Calculated properties

r2SCAN+rVV10 predicts that In/Y co-doped zinc-blende AlN (12.5% In and 12.5% Y, as fractions of cation sites) (fully relaxed, single Al₃₆In₆Y₆N₄₈ SQS) has an effective coordination number of N of 3.6 and a mean bond length of N of 1.939 Å.

r2SCAN+rVV10 gives wurtzite GaN with Be on 16.7% of the cation sites and Ge on 16.7% of the cation sites (stress-free, one quasi-random Ga32Be8Ge8N48 cell) an effective coordination number of N of 3.9 and a mean bond length of N of 1.897 Å.

r2SCAN+rVV10 gives layered hexagonal (held flat) AlN with Mg on 25% of the cation sites and Zr on 25% of the cation sites, with the dopants filling whole columns along c (Al₂₄Mg₁₂Zr₁₂N₄₈ supercell, zero stress) an effective coordination number of N of 4.3 and a mean bond length of N of 2.028 Å.

r2SCAN+rVV10 predicts that Be/Hf co-doped zinc-blende GaN (12.5% Be and 12.5% Hf, as fractions of cation sites) (fully relaxed, single Ga₃₆Be₆Hf₆N₄₈ SQS) has an effective coordination number of N of 3.9 and a mean bond length of N of 1.939 Å.

r2SCAN+rVV10 predicts that AlN with dual cation substitution by B (4.17%) and Y (4.17%) in the layered-hexagonal (h-BN-type) phase, layers held planar (fully relaxed, single Al₄₄B₂Y₂N₄₈ SQS) has an effective coordination number of N of 4.0 and a mean bond length of N of 1.907 Å.

r2SCAN+rVV10 gives V/N co-doped ZrO₂ (antipolar o-phase, Pbca, 12.5% V on cation sites, 6.25% N on anion sites) (fully relaxed, single Zr₂₈V₄O₆₀N₄ SQS) an effective coordination number of N of 1.0 and a mean bond length of N of 1.629 Å.